| crystal | space group | theory | remark | formation energy [eV/atom] |
|---|---|---|---|---|
| monoclinic Pd₅Se₄ | P2₁/c, monoclinic | vdW-DF2 | - | -0.26 |
| TaMo2BC | Pmc21 | DFT (LDA) | doubtful: it includes the strain energy of another functional's geometry | -0.13 |
| monoclinic Sc₃AsTe | P2₁/m, monoclinic | PET-MAD-S 1.6 (machine-learned potential) | - | -1.18 |
| orthorhombic La₂ZnAg₇ | Amm2, orthorhombic | PET-OMat-S (machine-learned potential) | - | -0.18 |
| Ba4Sn3TeS12 | Pm | DFT-PBEsol | - | -1.08 |
| triclinic ordered LiGaSTe₀.₇₅Se₀.₂₅ | P1, triclinic | DFT-HSE06 | - | -0.97 |
| monoclinic HfZrTiS₃Se₃ | Cm, monoclinic | r2SCAN+D3(BJ) | - | -1.62 |
| triclinic BaSiTe₃ | P-1, triclinic | PET-OMAD-S (machine-learned potential) | - | -0.71 |
| monoclinic AgInSO | P2/m, monoclinic | SevenNet-l3i5 (machine-learned potential) | doubtful: the cell's symmetry or starting geometry may have kept it from a lower structure | -0.63 |
| monoclinic SrBiO₂Cl | P2₁/m, monoclinic | DFT-r2SCAN | - | -2.23 |
| La2YIrO7 | Ama2 | DFT-PBEsol | - | -2.71 |
| monoclinic MnNi₄Si₅Ge | Cm, monoclinic | r2SCAN+rVV10 | doubtful: it includes the strain energy of another functional's geometry | -0.21 |